Simulation summary

At the HSE06-D3(BJ)//r2SCAN+rVV10 level, the etch step (*Ge)2(*GeH)Ge(OH) + H2O(g) → (*Ge)2Ge(OH)2 + *GeH2 (H2O breaking the Ge-Ge dimer bond) on dimerized Ge(100)-(2×1) with one OH at the same end of every dimer in the row and one H at the opposite end (at the Ge that starts bonded to O at 1.80, Ge at 2.44, Ge at 2.45 and Ge at 2.51 Å, whose 2.51 Å bond breaks, 1.28 nm² cell) (remark: its k-points omit Γ, so the gap may be too wide) shows a calculated gap of the thin slab with its surface states (before the step) of 1.77 eV, a highest occupied level of the slab (before the step, relative to vacuum) of -5.32 eV, a lowest unoccupied level of the slab (before the step, relative to vacuum) of -3.55 eV and a calculated gap of the thin slab with its surface states (with the products adsorbed) of 1.84 eV.
At the HSE06-D3(BJ)//r2SCAN+rVV10 level, the etch step (*Ge)2(*SiH)Ge• + XeF2(g) → (*Ge)2(*SiH)GeF + XeF(g) (the dangling bond taking F from XeF2) on Si0.5Ge0.5(100)-(2×1), with one H on each dimer atom (1.22 nm² cell) (remark: its k-points omit Γ, so the gap may be too wide; one random arrangement of the alloy) shows a calculated gap of the thin slab with its surface states (before the step) of 1.24 eV, a highest occupied level of the slab (before the step, relative to vacuum) of -5.15 eV and a lowest unoccupied level of the slab (before the step, relative to vacuum) of -3.92 eV.
According to r2SCAN+rVV10, the reaction O-Pd(acac)* + H2 → O-PdH* + Hacac (co-reactant's ligand exchange; following O-H* + Pd(acac)2 → O-Pd(acac)* + Hacac; the grafted Pd is bonded to one O and one OH of the surface) on (101) surface of α-cristobalite SiO₂ with 4.9 Q³ silanols per nm² (1.63 nm² cell) has a calculated gap of the thin slab with its surface states (before the step) of 2.65 eV and a calculated gap of the thin slab with its surface states (at the transition state) of 1.42 eV.
At the HSE06-D3(BJ)//r2SCAN+rVV10 level, the etch step (*Si)2(*SiF)Si• + SF4(g) → (*Si)2(*SiF)SiF + SF3(g) (the dangling bond taking F from SF4) on Si(100)-(2×1), with one F on each dimer atom (1.18 nm² cell) (remark: a structure isn't fully relaxed; its k-points omit Γ, so the gap may be too wide) shows a calculated gap of the thin slab with its surface states (after the step, with any gaseous product gone) of 1.88 eV, a highest occupied level of the slab (after the step, with any gaseous product gone, relative to vacuum) of -7.14 eV and a lowest unoccupied level of the slab (after the step, with any gaseous product gone, relative to vacuum) of -5.25 eV.
According to HSE06-D3(BJ)//r2SCAN+rVV10, the etch step *TiF + HF(g) → *TiF-F + H (on 1 O), where F is shared with Ti (HF splitting its H-F bond) on fluorinated anatase TiO2(101), with 5.2 terminal F and 5.2 bridging F per nm² (at a site with one Ti that starts bonded to O at 1.86, O at 1.93, O at 1.93, O at 1.96, O at 2.00 and F at 1.98 Å, 1.16 nm² cell) has a calculated gap of the thin slab with its surface states (before the step) of 4.07 eV, a highest occupied level of the slab (before the step, relative to vacuum) of -10.55 eV, a lowest unoccupied level of the slab (before the step, relative to vacuum) of -6.48 eV and a calculated gap of the thin slab with its surface states (at the transition state) of 4.09 eV.
At the r2SCAN+rVV10 level, the reaction N-H* + Si3H8 → N-SiH2(SiH3)* + SiH4 (first ligand exchange) on β-Si3N4(0001) with 6.0 NH2 and 6.0 NH per nm² (1.50 nm² cell) (remark: the saddle covers only part of the step) shows a calculated gap of the thin slab with its surface states (at the transition state) of 3.38 eV.
At the HSE06-D3(BJ)//r2SCAN+rVV10 level, the etch step *AlF + *O + HF(g) + H2O(g) → *AlF-F + *O-H + H2O(g), where F is shared with Al (HF splitting its H-F bond over AlF and O, with H2O as the proton's relay) on Al₂O₃(11̄02) (α phase) with a fluorinated surface of 8.2 terminal and 8.2 bridging F per square nanometre (at a site with one Al that starts bonded to O at 1.83, O at 1.85, O at 1.88, O at 1.94, O at 2.00 and F at 1.93 Å, 1.22 nm² cell) (remark: the surface is metastable, as it has a lower form) shows a calculated gap of the thin slab with its surface states (before the step) of 7.52 eV, a highest occupied level of the slab (before the step, relative to vacuum) of -12.47 eV and a lowest unoccupied level of the slab (before the step, relative to vacuum) of -4.95 eV.
According to HSE06-D3(BJ)//r2SCAN+rVV10, the etch step *GeBr + HBr(g) → *GeBr-Br + H (on 1 O) (HBr splitting its H-Br bond; once the site has reacted with 1 HBr) on bare rutile GeO2(110) (1.07 nm² cell) (remark: sensitive to the slab's thickness) has a calculated gap of the thin slab with its surface states (before the step) of 3.07 eV, a highest occupied level of the slab (before the step, relative to vacuum) of -8.55 eV and a lowest unoccupied level of the slab (before the step, relative to vacuum) of -5.48 eV.